Q: What does rev-vdW-DF2 give for ThCr2Si2-type NpFe2Ge2 (remark: doubtful: the run may have ended in a false, metastable or unconverged electronic or spin state)?
A: The net magnetic moment μ is 0.00 μB/atom.